At the r2SCAN+rVV10//rev-vdW-DF2 level, MoOI3 adsorbed on Mo(110) precovered with 14.3 Si per nm² (1.12 nm² cell) (remark: the same calculation in rev-vdW-DF2 missed its lab check on clean surfaces) shows an adsorption energy, with more negative values meaning stronger binding of -3.50 eV.

According to r2SCAN+rVV10, SiH2I2 on free-standing monolayer MoS2 with 1/16 of the top-layer S atoms removed (undissociated, 0.72 molecules/nm²) (remark: not checked against measurements) has an Ead (negative values indicate attraction to the surface) of -0.51 eV.

According to ωB97M-V//r2SCAN+rVV10, H2S on the unhydrogenated diamond(100) (2×1) surface with symmetric C–C dimers (undissociated, 0.99 molecules/nm²) (remark: the same calculation in r2SCAN+rVV10 missed its lab check; at best metastable, as a reacted form is lower in r2SCAN+rVV10) has an Ead (negative values indicate attraction to the surface) of -0.31 eV.

At the rev-vdW-DF2 level, N2H4 adsorbed on bare Cu(111) (coverage 1.14 per nm², intact) (remark: the same calculation in r2SCAN+rVV10 missed its lab check) shows an Ead (negative values indicate attraction to the surface) of -0.80 eV.

According to rev-vdW-DF2//r2SCAN+rVV10, WCl5 on 4H-polytype SiC(0001) whose top Si atoms each carry one H (undissociated, 1.02 molecules/nm²) (remark: not checked against measurements) has an Ead (negative values indicate attraction to the surface) of -0.34 eV.

According to ωB97M-V//r2SCAN+rVV10, BuOH adsorbed on hydroxylated α-Al2O3(0001), with 15.3 bridging OH per nm² (undissociated, 0.73 molecules/nm²) (remark: not checked against measurements) has an Ead (negative values indicate attraction to the surface) of -0.94 eV.

At the r2SCAN+rVV10 level, SiMe3(NEt2) adsorbed on bare TiN(100) (undissociated, 0.86 molecules/nm²) (remark: this method missed its lab check) shows an Ead (negative values indicate attraction to the surface) of -0.98 eV.

At the r2SCAN+rVV10 level, HF on unpassivated Si(111) (2×2) with adatoms and rest atoms (undissociated, 0.65 molecules/nm²) (remark: this method missed its lab check; at best metastable, as a reacted form is lower in r2SCAN+rVV10) shows an Ead (negative values indicate attraction to the surface) of -0.40 eV.

According to rev-vdW-DF2, NH3 adsorbed on W(110), with half a layer of O in threefold hollows (2×1) (coverage 0.88 per nm², intact) (remark: not checked against measurements) has an Ead (negative values indicate attraction to the surface) of -1.10 eV.

According to rev-vdW-DF2, atomic Cl on Ru(0001) (remark: this method missed its lab check) has an adsorption energy, with more negative values meaning stronger binding of -4.03 eV and a formation energy relative to HCl(g) and H2(g) of -1.75 eV.

According to RPBE-D3//r2SCAN+rVV10, aniline adsorbed on aminated monoclinic HfO2(001), with 3.8 bridging NH2 and 3.8 bridging OH per nm² (undissociated, 0.95 molecules/nm²) (remark: not checked against measurements; the surface is metastable, as it has a lower form) has an Ead (negative values indicate attraction to the surface) of -0.88 eV.

According to RPBE//rev-vdW-DF2, TiCl3 adsorbed on the Si-terminated TiSi(210) surface (b < c < a) (remark: the same calculation in rev-vdW-DF2 missed its lab check) has an adsorption energy, with more negative values meaning stronger binding of -1.78 eV and a formation energy (reference species: Ti(s), HCl(g), H2(g)) of -4.61 eV.

According to RPBE//rev-vdW-DF2, CH3 on Al/Sc-terminated Al3Sc(111) with 9.5 preadsorbed C atoms/nm² (in-plane cell area 1.16 nm²) (remark: the same calculation in rev-vdW-DF2 missed its lab check on clean surfaces; the surface itself rearranges; the layer rearranges into a lower form than its reference; an adsorbed state may be short-lived; may include a further rebuilding of the surface) has an adsorption energy, with more negative values meaning stronger binding of -1.72 eV and a change in adsorbate binding energy from the clean surface (positive = weakened, negative = strengthened) of -0.06 eV.

At the rev-vdW-DF2//r2SCAN+rVV10 level, adsorbed N2 on the Si0.5Ge0.5(100)-2×1 surface with singly Cl-terminated dimers (one Cl per dimer atom) (undissociated, 0.82 molecules/nm²) (remark: not checked against measurements; one random arrangement of the alloy) shows an Ead (negative values indicate attraction to the surface) of -0.09 eV.

According to RPA+rSE@PBEsol//r2SCAN+rVV10, RuCp2 adsorbed on amorphous Si3N4 with 4.3 NH2 and 4.3 NH per nm² (coverage 0.86 per nm², intact) (remark: not checked against measurements; one small patch, and a learned potential made the glass; the surface is metastable, as it has a lower form) has an Ead (negative values indicate attraction to the surface) of -0.71 eV.

According to RPBE//rev-vdW-DF2, HBr/t-WSi2(112) (Si-terminated) (remark: the same calculation in rev-vdW-DF2 missed its lab check) has an adsorption energy, with more negative values meaning stronger binding of 0.03 eV.

At the optB88-vdW//rev-vdW-DF2 level, CH3CH(CH3)NCHCHNC(CH2)CH3 adsorbed on Ni/Si-terminated NiSi(111) (remark: the same calculation in rev-vdW-DF2 missed its lab check) shows an adsorption energy, with more negative values meaning stronger binding of -4.27 eV and a formation energy referenced to gas-phase CH4, NH3 and H2 of 5.21 eV.

At the rev-vdW-DF2 level, CH3 adsorbed on NiAl(110) exposing both Al and Ni atoms (remark: this method missed its lab check) shows an adsorption energy, with more negative values meaning stronger binding of -1.69 eV and a formation energy relative to CH4(g) and H2(g) of 0.77 eV.

At the RPBE-D3//r2SCAN+rVV10 level, aniline adsorbed on α-cristobalite SiO2(101) with 4.9 single silanols per nm² (undissociated, 0.61 molecules/nm²) (remark: the same calculation in r2SCAN+rVV10 missed its lab check) shows an Ead (negative values indicate attraction to the surface) of -0.78 eV.

According to optB88-vdW//rev-vdW-DF2, RhCl(PF3)2 adsorbed on Rh(111) precovered with 6.4 CH3 per nm² (1.57 nm² cell) (remark: the same calculation in rev-vdW-DF2 missed its lab check on clean surfaces) has an adsorption energy, with more negative values meaning stronger binding of -3.12 eV.

According to r2SCAN+rVV10//rev-vdW-DF2, SiF2 adsorbed on Ni-terminated δ-Ni2Si(100) (axes b < a < c) (remark: the same calculation in rev-vdW-DF2 missed its lab check) has an adsorption energy, with more negative values meaning stronger binding of -2.73 eV and a formation energy referenced to gas-phase HF, SiH4 and H2 of -3.59 eV.

According to optB88-vdW//rev-vdW-DF2, atomic Cl adsorbed on Al-terminated θ-CuAl2(001) precovered with 8.2 Cl per nm² (1.46 nm² cell) (remark: the same calculation in rev-vdW-DF2 missed its lab check on clean surfaces; the surface itself rearranges) has an adsorption energy, with more negative values meaning stronger binding of -3.45 eV and a change in adsorbate binding energy from the clean surface (positive = weakened, negative = strengthened) of 0.48 eV.

According to RPA+rSE@PBEsol//r2SCAN+rVV10, H2O on clean GaAs(110) (undissociated, 0.74 molecules/nm²) (remark: this method missed its lab check) has an Ead (negative values indicate attraction to the surface) of -0.90 eV.

According to RPBE-D3//r2SCAN+rVV10, Ge(100)-(2×1) with one H on each dimer atom and adsorbed SiHCl3 (undissociated, 0.78 molecules/nm²) (remark: not checked against measurements) has an Ead (negative values indicate attraction to the surface) of -0.29 eV.

At the rev-vdW-DF2//r2SCAN+rVV10 level, AlEt3 adsorbed on bare amorphous InGaZnO4 (undissociated, 0.86 molecules/nm²) (remark: not checked against measurements; one small patch, and a learned potential made the glass; counts from the monomer, though the vapour can be largely dimers; at best metastable, as a reacted form is lower in r2SCAN+rVV10) shows an Ead (negative values indicate attraction to the surface) of -2.20 eV.

According to rev-vdW-DF2, SiCl4 adsorbed on CoSi2(110) exposing both Co and Si atoms (remark: this method missed its lab check) has an adsorption energy, with more negative values meaning stronger binding of -0.42 eV and a formation energy referenced to gas-phase HCl, SiH4 and H2 of -3.58 eV.

According to optB88-vdW//rev-vdW-DF2, NH3 adsorbed on Ir(111) precovered with 1.9 acac per nm² (1.61 nm² cell, acac: acetylacetonate) (remark: the same calculation in rev-vdW-DF2 missed its lab check on clean surfaces) has an adsorption energy, with more negative values meaning stronger binding of -1.40 eV.

At the RPA@PBEsol//r2SCAN+rVV10 level, H2O on clean Cu2O(111) (undissociated, 0.81 molecules/nm²) shows an Ead (negative values indicate attraction to the surface) of -1.03 eV.

At the RPBE//rev-vdW-DF2 level, Si3H8 adsorbed on the Si-terminated C54-TiSi2(111) surface precovered with 8.8 Si atoms/nm² (in-plane cell area 1.36 nm²) (remark: the same calculation in rev-vdW-DF2 missed its lab check on clean surfaces) shows an adsorption energy, with more negative values meaning stronger binding of 0.34 eV.

According to RPBE-D3//r2SCAN+rVV10, HCl/h-BN (freestanding monolayer) (undissociated, 0.74 molecules/nm²) (remark: not checked against measurements) has an Ead (negative values indicate attraction to the surface) of -0.21 eV.

According to rev-vdW-DF2//r2SCAN+rVV10, NH3 adsorbed on fluorinated hexagonal La2O3(0001), with 15.0 F per nm² (undissociated, 0.83 molecules/nm²) (remark: not checked against measurements; one of several forms of this termination; the surface is metastable, as it has a lower form) has an Ead (negative values indicate attraction to the surface) of -0.85 eV.

According to vdW-DF2, HNEt2 adsorbed on bare cubic TaN(100), distorted (undissociated, 0.65 molecules/nm²) (remark: the same calculation in r2SCAN+rVV10 missed its lab check; the thin slab distorts; the surface is metastable, as it has a lower form) has an Ead (negative values indicate attraction to the surface) of -1.22 eV.